DFT results

Task: estimate the r²SCAN+rVV10 result for a surface Ir atom (bonded to 9 Ir, and to C and Al of the adsorbate; 0.2 Å above the adsorbate-free surface's top heavy atom; one of 2 alike) beside intact adsorbed AlEt3 on bare Ir(111) surface (θ = 0.98 nm⁻²) (remark: partly dissociated, with a bond stretched by over 18%).
Answer: shortest bond length Ir-Ir 2.68 Å, longest bond length Ir-Ir 2.85 Å, bond length Ir-C (to the adsorbate) 2.19 Å and bond length Ir-Al (to the adsorbate) 2.53 Å